Calculations on monoclinic Sn4GeSSe9 (space group #8) with r2SCAN+D3(BJ) yield an a-axis length of 23.11 Å, a unit-cell parameter b of 3.769 Å, a unit-cell parameter c of 9.000 Å, a ρ of 5.639 g cm⁻³, an average distance from each atom to its closest neighbor of 2.635 Å and a lattice angle β of the conventional cell of 104.2 degrees.